Simulation summary

[DD-PBE0 on HSE06 geometries] wurtzite ZnO (P63mc), vacancy of O, charge +1, spin 1/2, about C3v symmetry (remark: this charge is never the stable one): summed spin population Σρ(O) = 0.35 electrons, summed spin population Σρ(Zn) = 0.65 electrons
[DFT-HSE06] alpha-quartz silicon(IV) oxide, O-site Se, spin-1/2 center with charge -1 and roughly C1 symmetry (remark: this charge is never the stable one): summed spin population Σρ(O) = 0.27 electrons, summed spin population Σρ(Se) = 0.23 electrons, summed spin population Σρ(Si) = 0.50 electrons
[PBEsol on HSE06 geometries] anatase (titanium(IV) oxide), titanium–oxygen divacancy, Q = -1, S = 1/2, point group ~Cs (remark: this charge is never the stable one): summed spin population Σρ(O) = 1.07 electrons, summed spin population Σρ(Ti) = -0.07 electrons
[DD-PBE0 on HSE06 geometries] monoclinic zirconium(IV) oxide, Zr-site Sn, spin-1/2 center with charge +1 and roughly C1 symmetry: summed spin population Σρ(O) = 1.04 electrons, summed spin population Σρ(Sn) = -0.01 electrons, summed spin population Σρ(Zr) = -0.04 electrons